Simulation summary

Ag₂CdGeTe₂Se₂ (C2) by r2SCAN+rVV10 => net spin moment 0.00 Bohr magnetons per atom
Cd₄MnTe₅ (I4̄) by r²SCAN => net spin moment 0.00 Bohr magnetons per atom
Sr₂Pd₄Zn₅ (Fmmm) by r²SCAN => net spin moment 0.00 Bohr magnetons per atom
Sr₁₁Lu₂₄HgO₄₈ (Imm2) by r²SCAN => net spin moment 0.00 Bohr magnetons per atom
τ-boride Hf₂Ni₂₁B₆ by r²SCAN (remark: the magnetic order is undecided) => net spin moment 0.02 Bohr magnetons per atom
quadruple perovskite NdCu₃Fe₄O₁₂ by r2SCAN+U (remark: 4f moments left out) => net spin moment 0.00 Bohr magnetons per atom
HoMgCd (P6̄2m) by r²SCAN (remark: 4f moments left out) => net spin moment 0.00 Bohr magnetons per atom
Sm₂(SeO₃)₃ (samarium(III) selenite) (P1̄) by r2SCAN+D4 (remark: 4f moments left out) => net spin moment 0.00 Bohr magnetons per atom
PdSe (palladium monoselenide) (R3̄m) by r2SCAN+rVV10 => net spin moment 0.00 Bohr magnetons per atom
Li4UO5 (I4/m) by r²SCAN => net spin moment 0.00 Bohr magnetons per atom
FePO₄·H₂O (C2/c) by r2SCAN+U => net spin moment 0.00 Bohr magnetons per atom
CaNiSi (P4/nmm) by r²SCAN => net spin moment 0.00 Bohr magnetons per atom
ordered Cu₂Sn₀.₅Ge₀.₅ (Cmcm) by r²SCAN => net spin moment 0.00 Bohr magnetons per atom
Cs₃Bi₂I₆Cl₃ (P3̄m1) by r2SCAN+rVV10 => net spin moment 0.00 Bohr magnetons per atom
MgV₂O₅ (Cmcm) by r2SCAN+U+rVV10 => net spin moment 0.00 Bohr magnetons per atom
YMg₂ Laves phase by r²SCAN => net spin moment 0.00 Bohr magnetons per atom
U₂Pt₂Cd (P4/mbm) by r²SCAN => net spin moment 0.00 Bohr magnetons per atom
KZn₄SbO₇ (P6₃mc) by r²SCAN => net spin moment 0.00 Bohr magnetons per atom
La₃ZnO (Imma) by r2SCAN+rVV10 => net spin moment 0.00 Bohr magnetons per atom
Ba7CaPt8Te8O48 (P312) by r2SCANh => net spin moment 0.00 Bohr magnetons per atom
Ti₅OsNb₁₈O₃₆ (P3) by r2SCAN+U (remark: the magnetic order is undecided) => net spin moment 0.03 Bohr magnetons per atom
V₄Fe₅Zn (P4/mmm) by r²SCAN => net spin moment 0.00 Bohr magnetons per atom
sulvanite-type Cu₃NbTe₄ by HSE => net spin moment 0.00 Bohr magnetons per atom
Zn₂SbI (I4̄2d) by r2SCAN+rVV10 => net spin moment 0.00 Bohr magnetons per atom